Computed values

Calculations on the exchange reaction MoO2I2(g) + SiH2Cl2(g) → MoH(O)2I(g) + SiHCl2I(g) with transition-state theory with Eckart tunneling on PBE0-D3(BJ)//ωB97X-D3(BJ) (remark: not checked against measurements) yield a log10 of the high-pressure-limit rate constant (cm³ molecule⁻¹ s⁻¹) at 100 °C of -28.9, a log10 of the high-pressure-limit rate constant (cm³ molecule⁻¹ s⁻¹) at 200 °C of -26.1, a log10 of the high-pressure-limit rate constant (cm³ molecule⁻¹ s⁻¹) at 300 °C of -24.2 and a log10 of the high-pressure-limit rate constant (cm³ molecule⁻¹ s⁻¹) at 400 °C of -22.9. Calculations on gaseous SiHF2⁻ (singlet, anion of: difluorosilyl radical) with ωB97X-D3(BJ) yield a Si-H internuclear distance of 1.565 Å, a Si–F distance (center to ligand) of 1.688 Å, a fluorine–silicon–fluorine angle of 98 deg, a minimum bond angle θ(F–Si–H) of 95 deg and a largest ∠F–Si–H of 96 deg. With r²SCAN+rVV10, we obtain for a free-standing (100) film of 6 cation layers cut from β (C2/m) Ga2O3 (indexed on a 12.2 × 3.0 × 5.8 Å cell, 2×1 cell, with 1 × (O replaced by 2 Cl) on each face per 35 Å² cell) (remark: not checked against measurements; the k-mesh can miss a band edge) an ionisation energy I (mean of top and bottom faces) of 8.39 eV, an Eea averaged over the two sides of 6.08 eV and a calculated band gap (counting any surface states) of 2.31 eV. Calculations on an N atom (bonded to 2 C and Hf, and to Si of the surface) of intact adsorbed Hf(NEtMe)4 on dehydrated amorphous SiO2 with strained, exposed Si sites and 1.4 free OH/nm² (surface coverage 0.69 nm⁻²) with r²SCAN ΔSCF on r²SCAN+rVV10 geometries (remark: its lab check passed, but had no case like this; one small patch, and a learned potential made the glass; the surface is metastable, as it has a lower form; at best metastable, as a reacted form is lower) yield a BE(N 1s) relative to E_vac of the surface prior to adsorption (single-line experimental calibration) of 404.80 eV. With harmonic transition-state theory on RPBE//rev-vdW-DF2, we obtain for hydrogen transfer from adsorbed SiHCl3 to the Si-terminated TiSi(210) surface (b < c < a setting) to form adsorbed SiCl3 a log10(kf/s⁻¹) at 200 °C of 12.8, a log10(kf/s⁻¹) at 300 °C of 12.8, a log10(kf/s⁻¹) at 400 °C of 12.8, a log10 kb (s⁻¹ per site, unit coverages) at 300 °C of 9.5 and a log₁₀ of the surface reaction probability per collision from the gas phase at 300 °C of -2.4. With GGA-PBEsol, we obtain for Ga0.75Sc0.25N:La (4.17 cat%), layered hexagonal structure with the layers fixed flat (cell and ions relaxed to zero stress, single Ga34Sc12La2N48 SQS cell) (remark: not checked against measurements) an energy above the wurtzite phase of 241.4 meV per formula unit. With r²SCAN, we obtain for hexagonal TaN [P-6m2, no. 187] (WC-type structure, in hydrostatic tension) a minimum Christoffel stiffness over all directions and polarisations (8% mean linear strain) of 89.2 GPa and a minimum Christoffel stiffness over all directions and polarisations (10% mean linear strain) of 48.9 GPa. Calculations on a H interstitial in cubic Ir [Fm-3m, no. 225] (at 1 bar H2, assuming no compound formation) with r²SCAN yield a log₁₀ solubility of H (H/host atomic ratio) at 100 °C of -16.3, a log₁₀ solubility of H (H/host atomic ratio) at 400 °C of -10.2 and a log₁₀ solubility of H (H/host atomic ratio) at 800 °C of -7.4.